Calculated properties

Within transition-state theory on r2SCAN+rVV10 (no better than guessing on published processes), the initial uptake of tricarbonyl(trimethylenemethane)ruthenium with no inhibitor on Ru(0001), with a quarter layer of O in hcp hollows (2×2) versus amorphous SiO2 with 4.1 OH per nm² (P_prec = 10 Pa) (remark: this method missed its lab check on sticking probabilities; first steps on ideal surfaces, not a film's selectivity; one patch of a glass that a learned potential made; the reference surface relaxed to a lower form; the slab has a lower form; this approach missed its lab check on selectivity; uptake on O-covered Ru may be too high) is found to have a log10 of the uptake rate on O-covered Ru over that on SiO2 (150 °C) of 7.6.